r²SCAN run on cubic Rh4Ga3Ge (Im-3m) (remark: the magnetic order is undecided) finished: magnetic moment = 0.04 μB/atom
HSE06+D3 run on IrPTe (Pca21) finished: magnetic moment = 0.00 μB/atom
optB86b-vdW run on rhombohedral ScCl3 (R-3) finished: magnetic moment = 0.00 μB/atom
r²SCAN+rVV10 run on rhombohedral KBaI3 (R-3) finished: magnetic moment = 0.00 μB/atom
r²SCAN run on tetragonal La3Ge2N6 (I4/mmm) finished: magnetic moment = 0.00 μB/atom
r²SCAN run on tetragonal CsW2As2 (I4/mmm) finished: magnetic moment = 0.00 μB/atom
r²SCANh run on tetragonal RbNaMg2H6 (P4/mmm) finished: magnetic moment = 0.00 μB/atom
r²SCAN+rVV10 run on GdZrSb (I4/mmm) (remark: the magnetic order is undecided) finished: magnetic moment = 2.61 μB/atom
r²SCAN run on CsCaHfF7 (Cmcm) finished: magnetic moment = 0.00 μB/atom
r²SCAN run on CaScO(BO3) (Pnma) finished: magnetic moment = 0.00 μB/atom
r²SCAN run on rhombohedral Rh3In4Ge3 (R-3m) finished: magnetic moment = 0.00 μB/atom
r²SCAN run on B2 TiRu (Pm-3m) finished: magnetic moment = 0.00 μB/atom
r²SCAN run on orthorhombic SmSF (Amm2) (remark: 4f moments left out) finished: magnetic moment = 0.00 μB/atom
r²SCAN run on trigonal LaCuSe2 (P3m1) finished: magnetic moment = 0.00 μB/atom
r²SCAN run on tetragonal ThIrP (I41md) finished: magnetic moment = 0.00 μB/atom
r²SCAN run on orthorhombic PuFeC2 (Amm2) finished: magnetic moment = 0.94 μB/atom
r²SCAN run on Bi3Rh3W5O24 (P1) finished: magnetic moment = 0.00 μB/atom
r²SCAN run on hexagonal La3CuAl5 (P-62m) finished: magnetic moment = 0.00 μB/atom
r²SCAN run on monoclinic Hf3N4 (C2/m) finished: magnetic moment = 0.00 μB/atom
r²SCAN+rVV10 run on orthorhombic BaLu2Se4 (Pnma) finished: magnetic moment = 0.00 μB/atom
r²SCAN run on monoclinic Li2SrCaN2 (P21/m) finished: magnetic moment = 0.00 μB/atom
PBEsol run on tetragonal ErTaOs2 (P4/mmm) (remark: 4f moments left out) finished: magnetic moment = 0.00 μB/atom
r²SCAN run on tetragonal Ac2MgThO6 (P4/mmm) finished: magnetic moment = 0.00 μB/atom
PBEsol run on ScRuSi (Pnma) finished: magnetic moment = 0.00 μB/atom
r²SCAN run on HfTiNi2P2 (Pmn21) finished: magnetic moment = 0.00 μB/atom
r²SCAN run on Li2ZnCl4 (I4/mmm) finished: magnetic moment = 0.00 μB/atom
HSE06+D3 run on YBiO2S (P3m1) finished: magnetic moment = 0.00 μB/atom
r²SCAN run on tetragonal Ba3Tb8HgPd4O20 (I4/m) (remark: 4f moments left out) finished: magnetic moment = 0.00 μB/atom
r²SCAN+rVV10 run on hexagonal Zr2CdC (P63/mmc) finished: magnetic moment = 0.00 μB/atom
r²SCAN run on monoclinic AgCdInS3 (Cc) finished: magnetic moment = 0.00 μB/atom
r²SCAN run on monoclinic Ba5Nb2O10 (Pm) finished: magnetic moment = 0.00 μB/atom
r²SCAN+rVV10 run on tetragonal TiO(SeO4) (P4/n) finished: magnetic moment = 0.00 μB/atom